Formula, System, Theory, Remark, "Log10 of the rate constant of crossing the barrier in s⁻¹ (from the adsorbed state, 25 °C)", "Log10 of the rate constant of crossing the barrier in s⁻¹ (from the adsorbed state, 250 °C)", "Log10 of the rate constant of crossing the barrier in s⁻¹ (from the adsorbed state, 600 °C)"
α-cristobalite SiO2(101) surface with 4.9 single silanols/nm², "etch step (*O)Si(CH3)3 + HF(g) + H2O(g) → *OH + H2O(g) + SiF(CH3)3(g) (HF breaking the last Si-O back bond, with H2O as the proton's relay), A_cell = 1.63 nm²", transition-state theory on HSE06-D3(BJ)//r2SCAN+rVV10, r2SCAN+rVV10 missed its lab check on barriers, -14.8, -3.4, 2.7